First-principles data

Compound; Symmetry; System; Method; Remark; ω_max(Γ) [cm^-1]
LaOH; R-3m; -; DFT (PBEsol); without LO-TO splitting; 910
orthorhombic SnS; Pnma; -1.5% biaxial strain in the (001) plane; MACE-MPA-0 (machine-learned potential); without LO-TO splitting; 279
Ga3Al3P2Sb4; P3m1; +1.5% uniaxial strain along [11-20]; PET-OMat-S (machine-learned potential); without LO-TO splitting; 404
SnPtSe4; Imma; -; DFT (r2SCAN); without LO-TO splitting; 230
PbGeS2Se2; C2/m; -; rVV10; without LO-TO splitting; 194
ScB3As4; P-4m2; -; GFN1-xTB (tight binding); "doubtful: it relaxed to a cell whose proportions differ from the given one's by over 8%; without LO-TO splitting"; 766
Pb2CdS2Se; Cm; +3% biaxial strain in the (001) plane; DFT (r2SCAN); without LO-TO splitting; 255
BrF5; Cmc21; at 3 GPa; HSE06+D3(BJ); without LO-TO splitting; 729
Ge5C; P-6m2; on the lattice of Si5C; DFT (r2SCAN); without LO-TO splitting; 710
LaScGa2; P4/mmm; -0.5% uniaxial strain along [001]; hybrid DFT (HSE06); without LO-TO splitting; 205
Pb4Zr3O10; I4/mmm; -; HISS; without LO-TO splitting; 763
stannite Cu2CdSiTe4; -; +1.5% biaxial strain in the (001) plane; DFT (LDA); without LO-TO splitting; 351
SrZn2GaSi; I4mm; +1.6% uniaxial strain along [100]; DFT (r2SCAN); without LO-TO splitting; 312
Ru2NiAl3; Cmmm; -; hybrid DFT (HSE06); without LO-TO splitting; 409
BaSr2Zn; P4/mmm; -; MACE-MPA-0 (machine-learned potential); without LO-TO splitting; 96
Ag2HgSnSSe3; Cm; -; DFT (PBEsol); without LO-TO splitting; 304